First-principles data

| Crystal | Symmetry | System | Theory | Remark | Magnetization M [μB per atom] | expt. |
|---|---|---|---|---|---|---|
| Mn<sub>3</sub>Co<sub>3</sub>S<sub>8</sub> | R-3m | +2.4% biaxial strain in (0001), no Poisson relaxation | BLYP | - | 0.44 | - |
| Sn<sub>2</sub>VSe<sub>3</sub>Te<sub>3</sub> | P3m1 | - | PBE+D3(BJ) | - | 0.14 | - |
| high-temperature clinopyroxene LiCrSi<sub>2</sub>O<sub>6</sub> | - | ferromagnetic order | HSE06 | - | 0.30 | - |
| Ta<sub>2</sub>CrFe<sub>3</sub> | Cmcm | - | PBE | - | 0.16 | - |
| VSn<sub>2</sub>S<sub>6</sub> | P-3m1 | uniaxial strain ∥ [0001]: +3%, transverse dimensions constant | HSE06 | - | 0.11 | - |
| Li<sub>2</sub>CuF<sub>4</sub> | P2<sub>1</sub>/c | - | r2SCAN+D3(BJ) | - | 0.14 | - |
| MnFe<sub>2</sub>CoNi<sub>8</sub> | Pmm2 | (010) biaxial strain, ε = +1.6% | r²SCAN | - | 1.41 | - |
| VNb<sub>2</sub>TaO<sub>8</sub> | P2/m | (100) biaxial strain, ε = -0.5% | PBE | doubtful | 0.22 | - |
| TiCr<sub>2</sub>Sn<sub>6</sub> | C222 | - | WC | - | 0.55 | - |
| Ni (nickel) | - | - | LDA | - | 0.59 | saturation moment per atom 0.6 μB (bulk) |
| AuFe | R-3m | on the lattice of NiFe | PBE | - | 1.17 | - |
| La<sub>2</sub>TiFeO<sub>6</sub> | R-3 | (0001) biaxial strain, ε = -1% | MS2 | - | 0.00 | - |